Computed values

compound	space group	system	functional	remark	result
protonolysis reaction SiH2IN(CH3)2(g) + HI(g) → SiHI2N(CH3)2(g) + H2(g)	-	-	ωB97X-D3(BJ)	-	entropy change of the reaction at 298 K and 1 bar -22.8 J/(mol K); ZPE contribution to the enthalpy of reaction -6.9 kJ/mol
Be on Ta's site in amorphous Ir45Ta55	-	mean over sites	PBEsol on r2SCAN geometries	not checked against measurements; a learned potential made the glass; only 2 sites gave a value	substitutional defect formation energy (bulk Be and bulk Ta reservoirs) 0.09 eV
GeH4 adsorption on Si0.5Ge0.5(100), each dimer OH-terminated at Si and H-terminated at Ge, in an alternating (zigzag) arrangement along the row	-	not dissociated, surface concentration 0.82E14 cm-2	r2SCAN+rVV10	one random arrangement of the alloy	shortest nonbonded distance from Ge of the adsorbed species to O of the substrate surface 3.03 Å; largest Δr(Ge–H) upon adsorption 0.019 Å
clean monoclinic ZrO2(-111) surface	-	S atom (in CH3S; bonded to C, and to 2 Zr of the surface; accepting an H bond from O) of reacted MeSH (split into CH3S (on Zr) and H (on O)), θ = 0.75 nm⁻²	PBEsol ΔSCF on r2SCAN+rVV10 geometries	not checked against measurements; other products may be lower	core-level S 2p3/2 binding-energy shift (relative to S bonded to H and C in gaseous MeSH) -2.69 eV
cyclo[CH(O)CH2CH2CHCHCH2CH2CH] adsorbed on Pt(111)	-	-	optB88-vdW//rev-vdW-DF2	the same calculation in rev-vdW-DF2 missed its lab check	E_f [H2O(g)/CH4(g)/H2(g) reference] 7.27 eV
pristine Ir(111)	-	O atom (in CO; bonded to C) of the adsorbed product of the step CCTBA → CO* + C11H10Co2O5* (CCTBA dissociates at its Co-C bond), θ = 0.98 nm⁻²	RPBE ΔSCF on r2SCAN+rVV10 geometries	not checked against measurements; the product may have lower forms	ΔEB(O 1s) + Φ(adsorbate-free surface), relative to gaseous Co2(CO)6(HC≡CtBu), O bonded to C -3.90 eV
vacuum-separated ZrO2 (001) slab containing 6 cation layers and constructed from the monoclinic structure (space group P21/c)	-	dopants in the second cation layer: 1 Zn for Zr and 1 O vacancy in a bare 2×1 cell of 54 Å²	one-shot HSE06 on r2SCAN+rVV10 orbitals and geometries	the same calculation in r2SCAN+rVV10 missed its lab check; the doped film is only metastable with the dopants in the middle	E_seg, energy with the dopant at the segregated site minus that with it at the film center -0.681 eV per Zn
protonolysis reaction RuH(O)F3(g) + H2(g) → RuH2(O)F2(g) + HF(g)	-	-	transition-state theory with Eckart tunneling on PBE0-D3(BJ)//ωB97X-D3(BJ)	the same calculation in ωB97M-V missed its lab check on rates; a species has a lower, rearranged form	log10 rate constant (cm3 molecule-1 s-1, 100 °C, high-P limit) -25.7; log10 rate constant (cm3 molecule-1 s-1, 200 °C, high-P limit) -22.9; log10 rate constant (cm3 molecule-1 s-1, 300 °C, high-P limit) -21.0; log10 rate constant (cm3 molecule-1 s-1, 400 °C, high-P limit) -19.6
tungsten carbide	P-6m2	palladium incorporated on the tungsten sublattice (Pd_{W}), rich limits from the elemental reference phases or the onset of spontaneous vacancy formation, neglecting secondary compound phases	optB86b-vdW on r2SCAN geometries	not checked against measurements	Pd impurity formation energy in the W-rich limit, referenced to bulk Pd 3.63 eV; Pd impurity formation energy in the C-rich limit, referenced to bulk Pd 3.14 eV
InGaZnO4 (amorphous)	-	one Ar atom, lowest-energy interstitial site of one cell, centre 2.29 Å from the nearest pristine host atom, shortest contact with the host Ar···Zn 2.83 Å	rev-vdW-DF2 on r2SCAN+rVV10 geometries	not checked against measurements; a learned potential made the glass; bonds of the glass change	incorporation energy relative to the isolated gas species (negative if bound) 0.60 eV
monoclinic hafnium oxide	-	defect pair of a vacancy on the hafnium sublattice and tungsten incorporated on the hafnium sublattice (V_{Hf}–W_{Hf}), charge -3, spin 1/2, about C1 symmetry, nucleus: W with 7 O at 1.81 to 2.31 Å, part of the defect and with the most spin	DD-PBE0 on HSE06 geometries	-	site spin magnetisation (Voronoi-cell integration) 0.724 electrons
the reaction PH3* → PH2* + H* on Al-terminated Ni2Al3(10-11)	-	-	harmonic transition-state theory on RPBE//rev-vdW-DF2	-	log10 of the forward rate coefficient in s⁻¹ at 200 °C 9.1; log10 of the forward rate coefficient in s⁻¹ at 300 °C 9.6; log10 of the forward rate coefficient in s⁻¹ at 400 °C 10.0; log10 kb (s⁻¹ per site, unit coverages) at 300 °C 0.4; common logarithm of the reaction probability per molecule striking the surface from the gas at 300 °C -2.9
amorphous indium gallium zinc oxide with an atomic ratio of In:Ga:Zn = 1:1:2	-	Zn atom (bonded to 4 O at 1.88 to 2.39 Å), no defects, quench #7	LAK on r2SCAN geometries	such values missed their lab check; a learned potential made the glass	⁶⁷Zn quadrupole coupling constant (C_Q) 55.9 MHz
single interstitial K atom in a-HfSiO4	-	total charge +1, sample mean over the set of cells	DFT-r2SCAN	a learned potential made the glass	Bader charge of K at the migration saddle point 0.84 e; total magnetization at the diffusion saddle point 0.0 Bohr magnetons; K nearest-neighbor distance at the top of the migration barrier 2.37 Å; elastic strain energy of the glass network at the migration transition state 1.25 eV
titanium trialuminide	I4/mmm	interstitial helium (He_{i}) diffusion	DFT-r2SCAN	not checked against measurements	classical (001) in-plane migration barrier (no ZPE) 0.73 eV; zero-point-corrected activation energy for migration in the (001) plane 0.68 eV
bare Co(0001)	-	ordered monolayer of the sulfonic acid C10H5F17O3S (R-SO3H → RSO3* + ½ H2, R = 1H,1H,2H,2H-perfluorodecyl), 2.72 molecules per nm², 1 per cell	optB88-vdW on rev-vdW-DF2 geometries	not checked against measurements; noisy by about 0.05 eV	bare-surface work function Φ0 5.23 eV
a-SiO2 surface at a free OH coverage of 1.4 per nm²	-	one impact of a neutral 25 eV Kr atom, normal incidence, impact line 0.34 Å from an O atom 0.6 Å below the top and 1.46 Å from a Si atom 1.2 Å below the top, slab at 0 K	PBEsol on r2SCAN geometries	not checked against measurements; a longer run might end differently; one trajectory, not a mean; a learned potential made the glass; too near zero to tell its sign	irreversible energy change: relaxed slab with the Kr and all ejecta at rest, over the untouched slab and the free projectile -0.02 eV
NH2/NH-terminated β-Si3N4(0001) (6.0 NH2 nm⁻², 6.0 NH nm⁻²)	-	band of the wag of NH2 bonded to Hf and Si (the lower in wavenumber of 2 such; one mode per cell) at the reacting site before the step N-HfCl2(NH2)* + NH3 → N-HfCl(NH2)2* + HCl (earlier: HfCl4 binds at N-H and loses Cl as HCl, then NH3 replaces the grafted group's Cl with NH2, releasing HCl), cell area 1.5 nm²	DFT-PBEsol	not checked against measurements	IIR per cell (E ⊥ surface) 90 km/mol
a-InZnO (In:Zn = 1:1)	-	90 O atoms, no defects, quench #7	LAK on r2SCAN geometries	such values missed their lab check; a learned potential made the glass	mean absolute ¹⁷O quadrupolar coupling constant C_Q over all sites 2.71 MHz; mean abs(C_Q) of ¹⁷O (21 sites, O–metal CN = 3) 4.23 MHz; mean abs(C_Q) of ¹⁷O (69 sites, O–metal CN = 4) 2.25 MHz
4H-SiC	P63mc	Al on Si's site next to Cl on C's site, 4H polytype, charge +1, spin 1/2, on the hexagonal site of C and the hexagonal site of Si, about Cs symmetry, nucleus: C with 4 Si at 1.88 to 1.89 Å, 4.39 Å from the atom with the most spin	r2SCAN on HSE06 geometries	-	site spin magnetisation (Voronoi-cell integration) 0.015 electrons
wurtzite ZnO	P63mc	Re on Zn's site, net spin 2 μB at charge +3 and 3 μB at charge +2	DFT-HSE06	such values missed their lab check	Franck–Condon relaxation energy in charge state +3 after a vertical transition from charge state +2 1.38 eV; Huang–Rhys factor S for relaxation in charge state +3 from the geometry of charge state +2 51; effective phonon energy at charge +3, +3/+2 configuration coordinate 24 meV; effective phonon energy at charge +2, +3/+2 configuration coordinate 26 meV; emission FWHM at 0 K for hole capture in charge state +2 0.46 eV
bixbyite yttrium oxide	-	defect pair of silicon incorporated on the yttrium sublattice and silicon incorporated on the yttrium sublattice (Si_{Y}–Si_{Y}), charge +2, on the Y site with 6 O at 2.25 to 2.33 Å, atom: O with 1 Si at 1.69 Å and 3 Y at 2.43 to 2.54 Å, 1.7 Å from the defect	DFT-r2SCAN	-	QTAIM atomic charge of O in the ground state -1.58 e; shift in the QTAIM atomic charge of O from its value in the defect-free crystal -0.11 e
2H-tungsten disulfide	-	nitrogen incorporated on the sulfur sublattice (N_{S}), 2H polytype, at the measured lattice, charge -1, C3v symmetry, atom: the defect's N, with 3 W as neighbours	DFT-r2SCAN	-	Einstein frequency along the stiffest axis (all other atoms fixed) 581 1/cm; Einstein wavenumber along the intermediate principal axis (all other atoms fixed) 578 1/cm; ν̃_E (softest axis, all other atoms fixed) 572 1/cm
a-In2O3	-	In atom (bonded to 6 O; to 5 O without the defect; 2.57 Å from the defect) at interstitial H (charge -1; as a hydroxyl; nearest metals In at 2.4 Å, In at 2.6 Å, In at 2.6 Å, In at 2.9 Å and In at 2.9 Å)	DFT-r2SCAN	not checked against measurements; a learned potential made the glass; it may ionize in a larger cell; metals trap two of the electrons, and in HSE06 such forms are almost never as stable as charge +1; includes a lasting rearrangement of the glass; without the cell's charged background, about 0.2 eV higher per unit of positive charge; with the core hole its sign may differ	initial-state ΔBE(In 1s) vs. the In mean in the defect-free film 0.80 eV; initial-state In 1s core-level binding energy shift relative to the same atom in the defect-free structure 0.38 eV